Computed values

Li4Ba3Bi4 in No. 71 by r2SCAN+rVV10 => zz component of the Li electric-field-gradient tensor in its principal axis system 0.02 ×10²¹ V/m²
CuZn4Ga in No. 140 by r²SCAN => zz component of the Cu electric-field-gradient tensor in its principal axis system -1.06 ×10²¹ V/m², asymmetry parameter of the electric field gradient at Cu 0.00, abs(CQ) for Cu 5.65 MHz, highest Cu NQR frequency 2.82 MHz, zz component of the Zn electric-field-gradient tensor in its principal axis system 2.56 ×10²¹ V/m², asymmetry parameter of the electric field gradient at Zn 0.16
RbK3(TeO3)2 in No. 147 by r²SCAN => zz component of the O electric-field-gradient tensor in its principal axis system 10.6 ×10²¹ V/m², asymmetry parameter of the electric field gradient at O 0.08, abs(CQ) for O 6.54 MHz, highest O NQR frequency 1.96 MHz
Cs2LiMnCl6 in No. 12 by r2SCAN+U+rVV10 => zz component of the Cs electric-field-gradient tensor in its principal axis system 4.09 ×10²¹ V/m², asymmetry parameter of the electric field gradient at Cs 0.62, abs(CQ) for Cs 0.339 MHz, highest Cs NQR frequency 0.070 MHz, zz component of the Li electric-field-gradient tensor in its principal axis system -0.071 ×10²¹ V/m², asymmetry parameter of the electric field gradient at Li 0.58
LiBa2Fe2N3 in No. 15 by r²SCAN => zz component of the Li electric-field-gradient tensor in its principal axis system -0.54 ×10²¹ V/m², asymmetry parameter of the electric field gradient at Li 0.05, abs(CQ) for Li 0.527 MHz, highest Li NQR frequency 0.263 MHz, zz component of the Ba electric-field-gradient tensor in its principal axis system -10.8 ×10²¹ V/m², asymmetry parameter of the electric field gradient at Ba 0.30
Li4Y3SbSe8 in No. 166 by r²SCAN => zz component of the Y electric-field-gradient tensor in its principal axis system 0.53 ×10²¹ V/m², asymmetry parameter of the electric field gradient at Y 0.73, zz component of the Sb electric-field-gradient tensor in its principal axis system -1.90 ×10²¹ V/m², asymmetry parameter of the electric field gradient at Sb 0.00, abs(CQ) for Sb 24.9 MHz, highest Sb NQR frequency 7.48 MHz
TlH2I3 in No. 15 by r2SCAN+rVV10 => zz component of the Tl electric-field-gradient tensor in its principal axis system 8.52 ×10²¹ V/m², asymmetry parameter of the electric field gradient at Tl 0.65, zz component of the H electric-field-gradient tensor in its principal axis system 0.75 ×10²¹ V/m², asymmetry parameter of the electric field gradient at H 0.03, abs(CQ) for H 0.052 MHz, highest H NQR frequency 0.039 MHz
Sc2RuZnC in No. 123 by r²SCAN => zz component of the C electric-field-gradient tensor in its principal axis system -2.60 ×10²¹ V/m², asymmetry parameter of the electric field gradient at C 0.00
FeGa4Al in No. 140 by r²SCAN => zz component of the Fe electric-field-gradient tensor in its principal axis system -0.27 ×10²¹ V/m², asymmetry parameter of the electric field gradient at Fe 0.00, zz component of the Ga electric-field-gradient tensor in its principal axis system -6.57 ×10²¹ V/m², asymmetry parameter of the electric field gradient at Ga 0.65, abs(CQ) for Ga 27.1 MHz, highest Ga NQR frequency 14.5 MHz
scheelite-type CsTcO4 in I41/a by r²SCAN => zz component of the Cs electric-field-gradient tensor in its principal axis system -4.33 ×10²¹ V/m², asymmetry parameter of the electric field gradient at Cs 0.00, abs(CQ) for Cs 0.359 MHz, highest Cs NQR frequency 0.077 MHz, zz component of the Tc electric-field-gradient tensor in its principal axis system 0.76 ×10²¹ V/m², asymmetry parameter of the electric field gradient at Tc 0.00
LaCuAu11 in C2/m by r²SCAN => zz component of the Cu electric-field-gradient tensor in its principal axis system 3.16 ×10²¹ V/m², asymmetry parameter of the electric field gradient at Cu 0.61, abs(CQ) for Cu 16.8 MHz, highest Cu NQR frequency 8.93 MHz
Rb3LiPu2S6 in C2/m by r2SCAN+rVV10 => zz component of the Li electric-field-gradient tensor in its principal axis system 0.045 ×10²¹ V/m², asymmetry parameter of the electric field gradient at Li 0.70, abs(CQ) for Li 0.044 MHz, highest Li NQR frequency 0.024 MHz
Sc2Ru5B2As in No. 127 by r²SCAN => zz component of the Sc electric-field-gradient tensor in its principal axis system -3.06 ×10²¹ V/m², asymmetry parameter of the electric field gradient at Sc 0.24, abs(CQ) for Sc 16.3 MHz, highest Sc NQR frequency 3.47 MHz, zz component of the B electric-field-gradient tensor in its principal axis system 0.03 ×10²¹ V/m², zz component of the As electric-field-gradient tensor in its principal axis system 10.3 ×10²¹ V/m²
K3AlSe3 in No. 14 by r2SCAN+rVV10 => zz component of the Al electric-field-gradient tensor in its principal axis system 1.50 ×10²¹ V/m², asymmetry parameter of the electric field gradient at Al 0.69, abs(CQ) for Al 5.32 MHz, highest Al NQR frequency 1.48 MHz
NaMnHfS4 in No. 8 by r²SCAN => zz component of the Na electric-field-gradient tensor in its principal axis system -0.70 ×10²¹ V/m², asymmetry parameter of the electric field gradient at Na 0.35, abs(CQ) for Na 1.77 MHz, highest Na NQR frequency 0.901 MHz, zz component of the Mn electric-field-gradient tensor in its principal axis system 2.11 ×10²¹ V/m², asymmetry parameter of the electric field gradient at Mn 0.25
Sn4Se3S in Pmn21 by r2SCAN+rVV10 => zz component of the S electric-field-gradient tensor in its principal axis system -1.31 ×10²¹ V/m², asymmetry parameter of the electric field gradient at S 0.89, abs(CQ) for S 2.20 MHz, highest S NQR frequency 1.24 MHz
MgPt5Zn2 in I4/mmm by r²SCAN => zz component of the Mg electric-field-gradient tensor in its principal axis system -0.20 ×10²¹ V/m², asymmetry parameter of the electric field gradient at Mg 0.00, abs(CQ) for Mg 0.975 MHz, highest Mg NQR frequency 0.293 MHz, zz component of the Zn electric-field-gradient tensor in its principal axis system -1.71 ×10²¹ V/m², asymmetry parameter of the electric field gradient at Zn 0.00
Rb2CdInBr5 in No. 36 by r2SCAN+rVV10 => zz component of the Cd electric-field-gradient tensor in its principal axis system -8.35 ×10²¹ V/m², asymmetry parameter of the electric field gradient at Cd 0.30, zz component of the In electric-field-gradient tensor in its principal axis system -5.99 ×10²¹ V/m², asymmetry parameter of the electric field gradient at In 0.90, abs(CQ) for In 112 MHz, highest In NQR frequency 17.4 MHz
LaIr2SnSb in P4/nmm by r²SCAN => zz component of the Sb electric-field-gradient tensor in its principal axis system -6.92 ×10²¹ V/m², asymmetry parameter of the electric field gradient at Sb 0.00, abs(CQ) for Sb 90.9 MHz, highest Sb NQR frequency 27.3 MHz
Rb2Cu2ZrTe4 in No. 21 by r2SCAN+rVV10 => zz component of the Rb electric-field-gradient tensor in its principal axis system -1.36 ×10²¹ V/m², asymmetry parameter of the electric field gradient at Rb 0.06, abs(CQ) for Rb 4.40 MHz, highest Rb NQR frequency 2.20 MHz, zz component of the Zr electric-field-gradient tensor in its principal axis system 2.96 ×10²¹ V/m², asymmetry parameter of the electric field gradient at Zr 0.01
Sn2TaNbS4 in No. 187 by r²SCAN => zz component of the Sn electric-field-gradient tensor in its principal axis system 15.0 ×10²¹ V/m², asymmetry parameter of the electric field gradient at Sn 0.00, zz component of the Ta electric-field-gradient tensor in its principal axis system -9.80 ×10²¹ V/m², asymmetry parameter of the electric field gradient at Ta 0.00, abs(CQ) for Ta 751 MHz, highest Ta NQR frequency 161 MHz
orthorhombic FeS2 by r²SCAN => zz component of the Fe electric-field-gradient tensor in its principal axis system -2.54 ×10²¹ V/m², asymmetry parameter of the electric field gradient at Fe 0.81, zz component of the S electric-field-gradient tensor in its principal axis system 16.1 ×10²¹ V/m², asymmetry parameter of the electric field gradient at S 0.21, abs(CQ) for S 27.0 MHz, highest S NQR frequency 13.6 MHz
AgAu3InGa in No. 11 by r²SCAN => zz component of the Ga electric-field-gradient tensor in its principal axis system -5.43 ×10²¹ V/m², asymmetry parameter of the electric field gradient at Ga 0.92, abs(CQ) for Ga 22.5 MHz, highest Ga NQR frequency 12.7 MHz
Sc2Ni21B6 in No. 225 by r²SCAN => zz component of the Sc electric-field-gradient tensor in its principal axis system 0.00 ×10²¹ V/m², zz component of the B electric-field-gradient tensor in its principal axis system 0.22 ×10²¹ V/m², asymmetry parameter of the electric field gradient at B 0.00, abs(CQ) for B 0.219 MHz, highest B NQR frequency 0.109 MHz
YMn2Si2 in No. 139 by r²SCAN => zz component of the Y electric-field-gradient tensor in its principal axis system -4.00 ×10²¹ V/m², asymmetry parameter of the electric field gradient at Y 0.00, zz component of the Mn electric-field-gradient tensor in its principal axis system 0.72 ×10²¹ V/m², asymmetry parameter of the electric field gradient at Mn 0.00, abs(CQ) for Mn 5.77 MHz, highest Mn NQR frequency 1.73 MHz
TlP2IO8 in No. 12 by r²SCAN => zz component of the Tl electric-field-gradient tensor in its principal axis system -6.60 ×10²¹ V/m², asymmetry parameter of the electric field gradient at Tl 0.25, zz component of the P electric-field-gradient tensor in its principal axis system -5.38 ×10²¹ V/m², asymmetry parameter of the electric field gradient at P 0.11, zz component of the I electric-field-gradient tensor in its principal axis system -14.6 ×10²¹ V/m², asymmetry parameter of the electric field gradient at I 0.13
MnCo5Ga4 in No. 123 by r²SCAN => zz component of the Mn electric-field-gradient tensor in its principal axis system 1.73 ×10²¹ V/m², asymmetry parameter of the electric field gradient at Mn 0.00, abs(CQ) for Mn 13.8 MHz, highest Mn NQR frequency 4.15 MHz
MgNi2RuC in No. 123 by r²SCAN => zz component of the C electric-field-gradient tensor in its principal axis system -0.83 ×10²¹ V/m², asymmetry parameter of the electric field gradient at C 0.00
BaNiCuSi in No. 164 by r²SCAN => zz component of the Ba electric-field-gradient tensor in its principal axis system -20.8 ×10²¹ V/m², asymmetry parameter of the electric field gradient at Ba 0.00, abs(CQ) for Ba 119 MHz, highest Ba NQR frequency 59.3 MHz, zz component of the Ni electric-field-gradient tensor in its principal axis system 4.27 ×10²¹ V/m², asymmetry parameter of the electric field gradient at Ni 0.00
CaLaAgS3 in Pnma by r²SCAN => zz component of the La electric-field-gradient tensor in its principal axis system 4.67 ×10²¹ V/m², asymmetry parameter of the electric field gradient at La 0.87, abs(CQ) for La 23.2 MHz, highest La NQR frequency 4.57 MHz
Sr5Mg4Ga in No. 123 by r²SCAN => zz component of the Ga electric-field-gradient tensor in its principal axis system -1.97 ×10²¹ V/m², asymmetry parameter of the electric field gradient at Ga 0.00, abs(CQ) for Ga 8.15 MHz, highest Ga NQR frequency 4.07 MHz
Ba2BiNbO6 in No. 148 by r²SCAN => zz component of the O electric-field-gradient tensor in its principal axis system 2.28 ×10²¹ V/m², asymmetry parameter of the electric field gradient at O 0.37, abs(CQ) for O 1.41 MHz, highest O NQR frequency 0.414 MHz